crystal & space group & system & theory & remark & result \\
\hline
Au$_{2}$Ga$_{2}$In & P6$_{3}$/mmc, No. 194 & - & PBEsol + spin-orbit coupling & - & Fermi-surface rms of the electron group velocity 0.89 ×10⁶ m/s; Allen–Dynes logarithmically averaged phonon energy 9.2 meV; α²F(ω)/ω-weighted RMS phonon energy 12 meV; λ⟨ω²⟩ 72 meV²; phonon energy at 50% of the integrated e-ph coupling strength λ 8.3 meV; ħω_max 23 meV \\
Mg3BN3 & P63/m & - & r2SCAN & - & enthalpy of formation -1.01 eV/atom \\
O$_{6}$P$_{2}$Sr & P2$_{1}$/c, No. 14 & T/K = 600 & r2SCAN & - & a-axis lattice thermal conductivity of a single 100 nm grain 1.7 W/mK; κ$_{L}$ ∥ b (within one 100 nm grain) 0.85 W/mK; single-grain lattice thermal conductivity κ$_{l}$ (c axis, 100 nm grain) 0.87 W/mK \\
ZrCu2P2 & P-3m1 & holes & r2SCAN + spin-orbit coupling & The undoped crystal's own electrons and holes change the coefficient by 10 μV/K or more up to 10²¹ per cm³ at 300 K, up to 10²¹ at 600 K and up to 10²¹ at 900 K, and the second set's often at heavier doping and lower temperature too. Those values, of which some even have their sign reversed, hang on the overlap, and on giving electrons and holes the same relaxation time. r2SCAN can close a real gap. HSE06 gives these bands no gap & thermopower at 900 K for a doping level of 1e+18 cm⁻³ -3 uV/K; thermopower at 900 K for a doping level of 1e+19 cm⁻³ -3 uV/K; thermopower at 900 K for a doping level of 1e+20 cm⁻³ -2 uV/K; thermopower at 900 K for a doping level of 1e+21 cm⁻³ 11 uV/K \\
Bi$_{5}$Nb$_{3}$O$_{15}$ & Pnc2, No. 30 & - & r2SCAN+rVV10 & has imaginary modes & most imaginary phonon frequency -133 cm^-1; maximum phonon frequency 925 cm^-1 \\
MnCr2SnO6 & R3 & at 300 K & r2SCAN+U & - & lattice thermal conductivity (k$_{L}$) 16 W/mK; phonon thermal conductivity of the isotopically pure crystal 16 W/mK; lattice thermal conductivity at a crystallite size of 100 nm 7.3 W/mK; thermal diffusivity of the lattice 5.5 mm²/s; C$_{V}$ 2.89 MJ/(m³ K); specific-heat-weighted anharmonic phonon linewidth in percent of frequency 1.1 \\
Nb2O3 & R-3 & electrons & HSE06 + spin-orbit coupling & The electrons are so heavy that they may hop rather than move in bands, which the calculation assumes & thermopower at 300 K for a doping level of 1e+18 cm⁻³ -770 uV/K; thermopower at 300 K for a doping level of 1e+19 cm⁻³ -574 uV/K; thermopower at 300 K for a doping level of 1e+20 cm⁻³ -375 uV/K; thermopower at 300 K for a doping level of 1e+21 cm⁻³ -172 uV/K \\
Cu2Si2As3P & C2 & at 600 K & r2SCAN & - & frequency ω at which the normalized cumulative κ$_{L}$ reaches 50% 48 cm^-1; frequency ω at which the normalized cumulative κ$_{L}$ reaches 90% 107 cm^-1 \\
AsSc$_{2}$Se & P6$_{3}$/mmc, No. 194 & - & r2SCAN & - & dimensionless electron–phonon coupling (EPC) strength λ 0.28; proportion of the total e-ph coupling strength λ carried by the three lowest-lying branches 9 %; superconducting critical temperature T$_{c}$ 0.00 K; T$_{c}$ (anisotropic) 0.00 K; electronic specific heat coefficient γ including electron-phonon enhancement 6.5 mJ/(K² mol of formula units); total density of states at E$_{F}$ (spin up + spin down) 0.54 per eV per atom \\
O$_{7}$Rb$_{2}$Se$_{2}$ & C2/c, No. 15 & - & r2SCAN & - & average second-order on-site IFC of Rb atoms 36 N/m; average second-order on-site IFC of Se atoms 926 N/m; average second-order on-site IFC of O atoms 263 N/m \\
Bi$_{2}$S$_{2}$Se & Immm, No. 71 & - & r2SCAN and r2SCAN+rVV10 & has imaginary modes & electronic part of the relative permittivity (ε$_{el}$) 14.7; index of refraction (n) 3.83; n$_{max}$ − n$_{min}$ 0.538; below-gap reflectance 0.344; high-frequency polarizability α$_{∞}$ 28.8 Å³ per formula unit; highest infrared-active longitudinal optical mode frequency 263 cm^-1 \\
Au$_{2}$O$_{3}$ & Fdd2, No. 43 & - & r2SCAN & - & single-crystal elastic constant C44 48.3 GPa; single-crystal elastic constant C55 36.6 GPa; single-crystal elastic constant C66 66.2 GPa \\